DFT results

Rh (Fm-3m), cleavage through a sheet of Zr on Rh sites in the (111) plane, 4.0 Zr per nm² or 1 per 4 primitive cells of the plane, neutral cell, cut between atomic planes 2.19 Å apart; r2SCAN (remark: this method missed its lab check; r2SCAN probably overstates the clean faces' magnetism); segregation energy per Zr atom from the bulk to the relaxed fracture surface (negative for an embrittler) -0.12 eV; relative change in relaxed work of separation with respect to the pure crystal -1.7 %